First-principles data

GGA-PBEsol predicts that P substituting for Si (site 2 of 2) in ZrNb2Si2C5 (P3m1) (1 in 8) has a density of states within about 0.4 eV of the Fermi energy of 0.318 states/eV per atom.
GGA-PBEsol gives Zn_Pt in α-Pt₂Si (with 6.25% zinc) a density of states within about 0.4 eV of the Fermi energy of 0.317 states/eV per atom.
r2SCAN meta-GGA predicts that C_P (site 3 of 5) in Mo₈P₅ (Pm) (1 of 10 replaced) has a density of states within about 0.4 eV of the Fermi energy of 0.546 states/eV per atom.
mBEEF predicts that Hg_Al (4-fold site) in BaPt₂Al₂ (Cmme) (1 of 12 replaced) has a density of states within about 0.4 eV of the Fermi energy of 0.503 states/eV per atom.
r2SCAN meta-GGA predicts that In substituting for Si in Y4SiAsS2 (P2/m) (1 in 4) has a density of states within about 0.4 eV of the Fermi energy of 0.249 states/eV per atom.
HISS predicts that Ni_Ir⁰ in Ti₃Ir₂NiInAl₂ (Amm2) (simulation box of 27 atoms) has a density of states within about 0.4 eV of the Fermi energy of 0.218 states/eV per atom.
vdW-DF3-opt2 predicts that La₂AuCu₄Si₃ (C222) has a density of states within about 0.4 eV of the Fermi energy of 0.430 states/eV per atom.
r2SCAN meta-GGA predicts that Pd substituting for Ni in CaYNi4Si4 (Cmmm) (1 in 12) has a density of states within about 0.4 eV of the Fermi energy of 0.588 states/eV per atom.
mBEEF predicts that Cr_Au in L12-ordered Au₃Cu (with 8.33% chromium) has a density of states within about 0.4 eV of the Fermi energy of 0.279 states/eV per atom, a spin polarisation in the vicinity of the Fermi level of 4.16 %, a net spin magnetisation per cell of 4.343 μB and a highest spin moment of any atom of 3.837 μB.
r2SCAN meta-GGA gives a neutral vanadium-on-Si antisite defect (next to 5 Si, 2 Ti and 3 V) in Ti₂VSi₆ (C222) (simulation box of 36 atoms) a density of states within about 0.4 eV of the Fermi energy of 0.398 states/eV per atom.
HSE06+D3(BJ) gives Ti₂SnS₄Te₂ (Cm) a density of states within about 0.4 eV of the Fermi energy of 0.184 states/eV per atom and a mixing enthalpy with respect to C2/m Ti₃S₄Te₂ and C2/m Sn₃S₄Te₂ of 52.55 meV/atom.
r2SCAN meta-GGA predicts that GeBi₃O₇ (C222₁) has a density of states within about 0.4 eV of the Fermi energy of 0.273 states/eV per atom.
HSEsol predicts that V_C⁰ (site 3 of 4) in Hf₅ZrC₄N₂ (P3m1) (simulation box of 48 atoms) has a density of states within about 0.4 eV of the Fermi energy of 0.172 states/eV per atom.
GGA-PBEsol predicts that P_S in CaAg₂GaS₄ (I-42m) (1 of 16 replaced) has a density of states within about 0.4 eV of the Fermi energy of 0.255 states/eV per atom.
GGA-PBEsol predicts that Hf_Zr (site 1 of 2) in Zr₃W₃C₅ (Cm) (with 16.7% hafnium) has a density of states within about 0.4 eV of the Fermi energy of 0.363 states/eV per atom.
GGA-PBEsol gives a Bi substitutional on Ir (12-fold site) in Ir$_3$Si (I4/mcm, no. 140) (1 in 24) a density of states within about 0.4 eV of the Fermi energy of 0.510 states/eV per atom.
HSE06 hybrid DFT predicts that a neutral Hf-on-Pt antisite (site 3 of 4) in Hf2Pt9Bi (P4/mmm) (24-atom cell) has a density of states within about 0.4 eV of the Fermi energy of 0.369 states/eV per atom.
HSE06 hybrid DFT predicts that Bi_Hf in HfNb₄MoN₆ (R3) (1 of 4 replaced) has a density of states within about 0.4 eV of the Fermi energy of 0.144 states/eV per atom.
DFT-LDA predicts that V_Mg⁰ in MgScGa (P31m) (simulation box of 27 atoms) has a density of states within about 0.4 eV of the Fermi energy of 0.524 states/eV per atom.
HSE06 hybrid DFT gives La_Ti (site 2 of 2) in TiAl₃ (I4/mmm) (with 12.5% lanthanum) a density of states within about 0.4 eV of the Fermi energy of 0.292 states/eV per atom.
GGA-PBEsol gives ordered Ta₀.₂₅Nb₀.₇₅Ni₃ (Immm) a density of states within about 0.4 eV of the Fermi energy of 0.496 states/eV per atom and a mixing enthalpy with respect to I4/mmm TaNi₃ and I4/mmm NbNi₃ of 0.060 meV/atom.
HSE06 hybrid DFT predicts that Sc3PdAl3Si2 (P31m) has a density of states within about 0.4 eV of the Fermi energy of 0.330 states/eV per atom.
GGA-PBEsol predicts that Nb_Sc (16-fold site) in Sc₃Pt₇Si₄ (P-1) (1 of 6 replaced) has a density of states within about 0.4 eV of the Fermi energy of 0.479 states/eV per atom.
MGGAC predicts that ordered PuSb₀.₂₅P₀.₇₅ (Pm-3m) has a density of states within about 0.4 eV of the Fermi energy of 1.161 states/eV per atom, a spin polarisation in the vicinity of the Fermi level of 86.42 % and a highest spin moment of any atom of 4.963 μB.
TM gives Sc_Ga⁰ (site 2 of 2) in Sc₄PdGa₃ (P4/mmm) (simulation box of 32 atoms) a density of states within about 0.4 eV of the Fermi energy of 0.732 states/eV per atom.
BEEF-vdW gives Cd_In in MnRh₂In (P4/mmm) (-1% (001) epitaxial strain, dopant fraction 1/8) a density of states within about 0.4 eV of the Fermi energy of 0.651 states/eV per atom, a spin polarisation in the vicinity of the Fermi level of 62.32 %, a net spin magnetisation per cell of 33.9 μB and a highest spin moment of any atom of 3.552 μB.
r2SCAN meta-GGA gives MnFe₂Ni₃ (P4/mmm) a density of states within about 0.4 eV of the Fermi energy of 0.605 states/eV per atom, a spin polarisation in the vicinity of the Fermi level of -32.48 % and a highest spin moment of any atom of 3.427 μB.
HISS gives V_Sc⁰ in ScCoCuSn (F-43m) (simulation box of 32 atoms) a density of states within about 0.4 eV of the Fermi energy of 0.538 states/eV per atom.
GGA-PBEsol predicts that O substituting for N (site 3 of 8) in Hf3Zr4TaN8 (P3m1) (12.5% O) has a density of states within about 0.4 eV of the Fermi energy of 0.305 states/eV per atom.
WC predicts that LaY₅Sb₃As₃ (Cm) has a density of states within about 0.4 eV of the Fermi energy of 0.164 states/eV per atom.
vdW-DF2 gives In_Ti in Ti₂Pd₃ (C2/m) (1 of 12 replaced) a density of states within about 0.4 eV of the Fermi energy of 0.862 states/eV per atom.
SCAN+rVV10 gives Ge_C in Ti₄InSiC₂ (P-6m2) (1 of 8 replaced) a density of states within about 0.4 eV of the Fermi energy of 0.406 states/eV per atom.